{"formula": "1L-PbO/1L-HfS3", "xc": "r2SCAN+rVV10 with HSE06 band edges", "electron barrier from the lower sheet into the upper [eV]": 2.61}
{"formula": "Ti3AlC4", "sg": "Pm-3m, cubic", "xc": "DFT-r2SCAN", "shear modulus [GPa]": 155, "Young's modulus [GPa]": 384}
{"formula": "hexagonal BN(0001)/rhombohedral RbSmSe2(0001) junction", "xc": "r2SCAN+rVV10", "work of separation [J/m²]": 0.183, "shortest distance across [Å]": 3.28, "interface dipole [eV]": 0.0905}
{"formula": "zinc-blende ZnTe(110)/orthorhombic Ca2SiO4(100) junction", "xc": "r2SCAN+rVV10", "work of separation [J/m²]": 0.473, "shortest distance across [Å]": 1.99, "interface dipole [eV]": 2.19}
{"formula": "Pnma Ni2Si(100) on Fm-3m Al(111)", "xc": "r2SCAN+rVV10", "work of separation [J/m²]": 3.56, "shortest distance across [Å]": 2.30, "contact potential [eV]": 0.444}
{"formula": "Ni3Zr gate on amorphous Al2O3", "xc": "DFT-r2SCAN", "remark": "a learned potential made the glass; this method failed a lab check: effective work function on HfO₂", "effective work function [eV]": 4.10}
{"formula": "cubic BaO(100)/A-type Nd2O3(0001) junction", "xc": "r2SCAN+rVV10", "work of separation [J/m²]": 0.670, "shortest distance across [Å]": 2.32, "interface dipole [eV]": -1.66}
{"formula": "hexagonal MoSe2(0001) covered by trigonal MgAl2C2(0001), lattice match 2", "xc": "r2SCAN+rVV10 with HSE06 band edges", "valence offset (film less substrate) [eV]": 0.921, "conduction offset (film less substrate) [eV]": 2.05}
{"formula": "Rh(001) on La2O3(0001) (A-type sesquioxide structure)", "xc": "r2SCAN+rVV10", "spacing [Å]": 1.69}
{"formula": "Ru/CdS(0001) stack", "xc": "DFT-r2SCAN", "interface energy [J/m²]": 1.05}
{"formula": "GaP0.1875As0.8125/AlAs interface (substrate: GaAs(001))", "xc": "HSE06 + spin-orbit coupling", "electron barrier from the first layer into the second [eV]": -0.0131, "hole barrier from the first layer into the second [eV]": 0.525, "calculated first layer's gap [eV]": 1.46, "calculated second layer's gap [eV]": 1.97}
{"formula": "cubic Fe(111)/rhombohedral MgAl2Se4(0001) junction", "xc": "r2SCAN+rVV10", "remark": "this method failed a lab check: work of separation", "work of separation [J/m²]": 0.667}
{"formula": "fcc Pd(111)/monoclinic Cu2SiS3(010) junction", "xc": "r2SCAN+rVV10", "remark": "this method failed a lab check: work of separation", "work of separation [J/m²]": 2.16}
{"formula": "hexagonal MoSe2(0001) contacted by orthorhombic SrSn(010)", "xc": "r2SCAN+rVV10 with HSE06 band edges", "remark": "this method failed a lab check: a barrier's change between two metals on one substrate", "electron barrier [eV]": 0.358, "hole barrier [eV]": 1.04}
{"formula": "Si/Si0.78125Ge0.21875 on Si(001)", "xc": "HSE06 + spin-orbit coupling", "electron barrier from the first layer into the second [eV]": 0.0639, "hole barrier from the first layer into the second [eV]": -0.231, "calculated first layer's gap [eV]": 1.12, "calculated second layer's gap [eV]": 0.956}
{"formula": "cubic Fe(110)/orthorhombic CsCuO(110) junction", "xc": "r2SCAN+rVV10", "shortest distance across [Å]": 3.54, "interface dipole [eV]": 3.13}
{"formula": "1L-BiClTe/1L-BiOBr", "xc": "r2SCAN+rVV10 with HSE06 band edges", "electron barrier from the lower sheet into the upper [eV]": 0.413}
{"formula": "GeS on MoTe2", "xc": "r2SCAN+rVV10", "binding energy [meV/Å²]": 19.5, "spacing [Å]": 3.48, "interface dipole [eV]": 0.0891}
{"formula": "P-31m SrSb2O6(10-11) on C2/c Nb2O5(100)", "xc": "r2SCAN+rVV10", "work of separation [J/m²]": 1.28, "shortest distance across [Å]": 2.00, "interface dipole [eV]": -0.749}
{"formula": "TiN(001) on top of Si-ended La2SiO5(010)", "xc": "r2SCAN+rVV10 with HSE06 band edges", "electron barrier [eV]": 1.20}
{"formula": "1L-Bi2Se3/1L-WSTe", "xc": "r2SCAN+rVV10", "remark": "unreliable, as it has next to no gap", "binding energy [meV/Å²]": 16.5, "spacing [Å]": 3.61, "interface dipole [eV]": 0.523}
{"formula": "1L-ZnPS3/1L-PtSe2", "xc": "HSE06 with r2SCAN's spin-orbit shift", "calculated lower sheet's gap [eV]": 1.74, "calculated upper sheet's gap [eV]": 3.43}
{"formula": "hexagonal TaSi2(10-10)/tetragonal BAsO4(100) junction", "xc": "r2SCAN+rVV10", "shortest distance across [Å]": 1.66, "interface dipole [eV]": -3.03}
{"formula": "zircon-type HfSiO4(110) contacted by cubic YSb(100)", "xc": "r2SCAN+rVV10 with HSE06 band edges", "remark": "this method failed a lab check: a barrier's change between two metals on one substrate", "electron barrier [eV]": 2.16, "hole barrier [eV]": 5.13}